Computed values

monoclinic Ag2 B2 Se1 Te3 (C2, No. 5), under biaxial strain of -1.5% in the (001) plane; GGA-PBEsol; volume: 22 Å³ per atom